Calculated properties

Li2TeS3 (space group #14), (0 0 1)-oriented surface, slab thickness = 3.8 Å by MACE-MPA-0 (machine-learned potential) => surface energy 0.15 J/m²
Pd2AuCuSn4 (space group #164), (11-20)-oriented surface, slab thickness = 10.3 Å by LDA (remark: doubtful: it includes the strain energy of another functional's geometry) => surface energy 1.22 J/m²